First-principles data

Formula, System, Functional, d(Al–N) of the new bond in the product [Å], d(H–N) of the new bond in the product [Å]
β-Si₃N₄(0001) with NH₂ at 6.0 × 10¹⁴ cm⁻² and NH at 6.0 × 10¹⁴ cm⁻², "reaction N-AlMe(NH2)* + NH3 → N-Al(NH2)2* + CH4 (co-reactant's ligand exchange; following N-H* + AlMe3 → N-AlMe2* + CH4 and then N-AlMe2* + NH3 → N-AlMe(NH2)* + CH4; the grafted Al is bonded to one N and two NH2 of the surface), simulation cell of area 1.50 nm²", r2SCAN+rVV10, 1.85, 1.02